Computed values

| Compound | Symmetry | System | Theory | Remark | Result |
|---|---|---|---|---|---|
| Zr3Nb2Se10 | C2/m | - | sX-LDA | - | calculated bandgap energy 0.00 eV |
| cubic FeIrCuZn | F-43m | - | LDA | doubtful: the average over energy may be far from the value at the Fermi level itself, and can even change the other way | average DOS within approximately ±0.2 eV of the Fermi level 0.780 states/eV per atom |
| cubic perovskite potassium metatantalate | - | - | vdW-DF3-opt1 | doubtful | orientationally averaged effective hole mass (harmonic average) 1.463 mₑ |
| tetragonal MnIrCoAl | P4_222 | - | GAM | - | total magnetic moment per atom 1.17 μB/atom |
| ScNbRuIn | P4mm | +1.6% uniaxial strain along [100] | r²SCAN | - | calculated bandgap energy 0.00 eV |
| FeCo2Pd | P4/mmm | - | WC | - | average DOS within approximately ±0.2 eV of the Fermi level 0.909 states/eV per atom; average vF 3.448 10⁵ m/s; spin polarisation near the Fermi level -63.55 %; max. atomic spin moment ms 2.740 μ_B |
| tetragonal CaTl2Po4 | I4/mmm | - | HSE | doubtful: it includes the strain energy of another functional's geometry | formation enthalpy -0.45 eV per atom |
| tetragonal Sr4ZnO5 | I4/m | - | rigid-ion Morse (force field) | - | G_Hill 45.12 GPa; VRH-averaged elastic modulus E 114.2 GPa; C11 158.5 GPa; C12 53.40 GPa; C13 34.94 GPa; C33 168.2 GPa |
| C10H22Cl4Se2Sn | C2/c | at 2 GPa | r2SCAN+rVV10 | - | me* 3.24 mₑ |
| monoclinic CuO (copper monoxide) | P2_1/c | same cell size and shape as AgO | r²SCAN | - | mean nearest-neighbour distance 1.881 Å; first-shell ⟨d⟩ at the Cu site 1.937 Å |
| orthorhombic TlKS | Pnma | - | SCAN | - | me* 0.56 mₑ |
| Ti2WAl2 | C2/m | +1.2% biaxial strain in the (001) plane | PET-OMat-S (machine-learned potential) | - | E_strain 3.793 meV/atom; ⟨σ∥⟩ (tension positive) 3.079 GPa |